Simulation summary

Compound	Space group	Functional	Result	measured
RbRu2O5(OH)	Imm2	r²SCAN+rVV10	calculated density 5.48 g/cm3; energy relative to competing phases 160 meV atom⁻¹; E_coh 4.48 eV atom⁻¹; DOS at the Fermi level 0.11 per eV per atom	-
ScAuSb	F-43m	r2SCAN	calculated density 8.63 g/cm3; E_coh 3.96 eV atom⁻¹; DOS at the Fermi level 0.796 per eV per atom	-
Mg2ZnN2	I4/mmm	r2SCAN	calculated density 3.97 g/cm3; energy relative to competing phases 14 meV atom⁻¹; E_coh 3.50 eV atom⁻¹	-
CuAl2-type Mo2B	-	r2SCAN	calculated density 9.24 g/cm3; E_coh 6.14 eV atom⁻¹; DOS at the Fermi level 0.66 per eV per atom	density 9.31 g/cm³ (tetragonal, theoretical density)
URuAl	P-62m	r2SCAN	calculated density 11.01 g/cm3; energy relative to competing phases 46 meV atom⁻¹; E_coh 5.59 eV atom⁻¹; DOS at the Fermi level 1.03 per eV per atom	-
BaCaZr2O6	R3	r2SCAN	calculated density 5.36 g/cm3; E_coh 6.81 eV atom⁻¹	-
KSb2O3Br	R3m	r²SCAN+rVV10	calculated density 4.21 g/cm3; energy relative to competing phases 51 meV atom⁻¹; E_coh 3.91 eV atom⁻¹	-
SrLuF5	C2/c	PBE	calculated density 6.15 g/cm3; energy relative to competing phases 5 meV atom⁻¹; E_coh 5.64 eV atom⁻¹	-
Li2MgI4	I-4	r²SCAN+rVV10	calculated density 3.67 g/cm3; energy relative to competing phases 33 meV atom⁻¹; E_coh 2.82 eV atom⁻¹	-
α-WCl6	-	r²SCAN+rVV10	calculated density 3.75 g/cm3; energy relative to competing phases -137 meV atom⁻¹; E_coh 3.42 eV atom⁻¹	density 3.52 g/cm³ (rhombohedral, 298 K)
Ca3La2Ge3	P6_3/mcm	r2SCAN	calculated density 4.26 g/cm3; energy relative to competing phases 47 meV atom⁻¹; E_coh 4.00 eV atom⁻¹; DOS at the Fermi level 0.12 per eV per atom	-
KMn2F6	Fm-3m	r2SCAN	calculated density 3.40 g/cm3; energy relative to competing phases -1 meV atom⁻¹; E_coh 4.37 eV atom⁻¹; DOS at the Fermi level 0.14 per eV per atom	-
Yb2Ti2O7	Fd-3m	r2SCAN	calculated density 7.32 g/cm3; energy relative to competing phases -14 meV atom⁻¹; E_coh 6.47 eV atom⁻¹	density 7310 kg/m³
LaYMn6Si5	I4mm	r2SCAN	calculated density 5.13 g/cm3; energy relative to competing phases 64 meV atom⁻¹; E_coh 4.41 eV atom⁻¹; DOS at the Fermi level 0.50 per eV per atom	-
Pb2BiO2I3	P4mm	r²SCAN+rVV10	calculated density 7.79 g/cm3; energy relative to competing phases 92 meV atom⁻¹; E_coh 3.33 eV atom⁻¹	-
MnTcO3	R3c	r²SCAN+U+rVV10	calculated density 6.08 g/cm3; energy relative to competing phases -6 meV atom⁻¹	-
Ta4WNi2Os	P4mm	PBE	calculated density 16.20 g/cm3; E_coh 7.61 eV atom⁻¹; DOS at the Fermi level 0.55 per eV per atom	-
PrGa2	P6/mmm	r2SCAN	calculated density 6.77 g/cm3; energy relative to competing phases -83 meV atom⁻¹; DOS at the Fermi level 0.40 per eV per atom	-
Sr2BiO2(AsO4)	Cmc2_1	r2SCAN	calculated density 5.57 g/cm3; energy relative to competing phases 4 meV atom⁻¹; E_coh 4.86 eV atom⁻¹	-
Li2Ca2Mg15	R-3m	r2SCAN	calculated density 1.61 g/cm3; energy relative to competing phases 37 meV atom⁻¹; E_coh 1.76 eV atom⁻¹; DOS at the Fermi level 0.43 per eV per atom	-
Sr2CoO4	Ama2	r2SCAN	calculated density 4.56 g/cm3; energy relative to competing phases 39 meV atom⁻¹; E_coh 5.09 eV atom⁻¹	-
elpasolite Cs2KScCl6	Fm-3m	r²SCAN+rVV10	calculated density 2.96 g/cm3; energy relative to competing phases -5 meV atom⁻¹; E_coh 3.94 eV atom⁻¹	-
CsSrScBr6	I-4	r²SCAN+rVV10	calculated density 3.66 g/cm3; energy relative to competing phases 92 meV atom⁻¹; E_coh 3.84 eV atom⁻¹	-
Co4O3(AsO4)2	P-1	r²SCAN+U	calculated density 5.27 g/cm3; energy relative to competing phases 43 meV atom⁻¹	-